At the DFT (PBEsol) level, Sr2Fe3O5 (Cmmm) shows an average volume per atom of 12.9 Å3/atom.

According to vdW-DF2, NbGe2 (I4/mmm) (+0.75% biaxial strain in the (001) plane) has an average volume per atom of 18.4 Å3/atom.

According to PET-OMat-S (machine-learned potential), IrCo3Ni (Imm2) (-1% biaxial strain in the (010) plane) has an average volume per atom of 11.5 Å3/atom.

According to DFT-LDA, Sc2MnNi (P4/mmm) (remark: doubtful) has an average volume per atom of 14.6 Å3/atom.